DFT results

ωB97X-D3(BJ) run on gas-phase addition pathway from VOCl3 + Si2H6 to V(SiH3O)(SiH3)Cl3 (remark: a species has a lower, rearranged form) finished: Hirshfeld charge on V in the product = 0.34 e, Hirshfeld charge q(Si) at the product's reaction site = 0.43 e